Computed values

Within PBEsol+DMFT, tetragonal Pd-Sn compound Pd₃Sn [I4/mmm] is found to have a largest lasting moment of a d shell in the paramagnet of 0.017 μB, a largest instantaneous moment of a d shell of 0.676 μB and a mass enhancement of the quasiparticles of 1.030.

tetragonal Ag-Co-Al compound AgCo₂Al₃ [P4/mmm] was studied in PBEsol+DMFT, where its largest lasting moment of a d shell in the paramagnet equals 0.213 μB, its largest instantaneous moment of a d shell equals 1.318 μB and its mass enhancement of the quasiparticles equals 1.388.

Within PBEsol+DMFT, rhombohedral La-Fe-Bi compound La₃FeBi [R3m] (+2% biaxial strain in the (0001) plane) is found to have a largest lasting moment of a d shell in the paramagnet of 0.157 μB, a largest instantaneous moment of a d shell of 1.704 μB and a mass enhancement of the quasiparticles of 1.076.

LaCo2Si2 [I4/mmm] (on the lattice of LaOs2Si2) was studied in PBEsol+DMFT, where its largest lasting moment of a d shell in the paramagnet equals 0.421 μB, its largest instantaneous moment of a d shell equals 1.438 μB and its mass enhancement of the quasiparticles equals 1.663.